Simulation summary

formula & case & method & mean length of its Al-Al bonds to the surface before the kick [angstrom] & F–Al bond length to the surface before the recoil [angstrom] & d_Al–F (intragroup, before kick) [angstrom] & initial net Bader charge of the group [e] & atoms-in-molecules (AIM) charge on the kicked Al before the impulse [e] & mean Bader charge ⟨q_Al⟩ of its bonding partners before the recoil [e] \\
\hline
initially clean Al(111) surface with F at a coverage of 7.3 × 10¹⁴ cm⁻² & recoil ejection of AlF from the surface, kick along the outward normal to the group AlF as a whole with ligands that it shared with its neighbours, which has 7 Al-Al and 1 F-Al bonds to the surface and whose Al lies 4.69 Å below the highest atom, 0.83 nm² cell at 0 K & r²SCAN & 2.82 & 1.78 & 1.86 & -0.43 & 0.52 & 0.16 \\